Computed values

When Pt_i migration in tetragonal GeO2 (path: the lowest for long-range travel along one line, charge +2) is calculated with r²SCAN (remark: a rival form or path lies close; it may have changed its form; not checked against measurements), the activation energy for migration under -2% biaxial strain in the (001) plane is 2.005 eV.